Simulation summary

Q: What does GW (G₀W₀@PBE) give for Rb2TiF6 (P-3m1)?
A: The calculated smallest direct gap is 8.846 eV.

Q: What does B3LYP give for LuScSi2O7 (C2, #5) (+1.6% biaxial strain in the (010) plane, other dimensions held)?
A: The calculated smallest direct gap is 6.943 eV.

Q: What does PBE+D3(BJ) give for Mg5Zn3O8 (R3m, #160)?
A: The calculated smallest direct gap is 2.354 eV.

Task: estimate the PBE0@PBE result for GaAlB2N4 (Cm, #8) (+3% uniaxial strain along [001]).
Answer: calculated smallest direct gap 5.798 eV

Q: What does r²SCAN+rVV10 give for a 2D slab of WMoSeTe3?
A: The calculated smallest direct gap is 1.230 eV.

Task: estimate the HSE06@PBE result for In2GaP3 (P3m1, #156) (+1.5% biaxial strain in the (0001) plane, other dimensions held).
Answer: calculated smallest direct gap 1.158 eV

Task: estimate the HSE06@PBE result for Ga5AlN6 (P31m, #157) (-0.75% biaxial strain in the (0001) plane).
Answer: calculated smallest direct gap 3.389 eV

Task: estimate the r²SCAN+rVV10 result for HfZrSnO6 (P3m1, #156).
Answer: calculated smallest direct gap 3.496 eV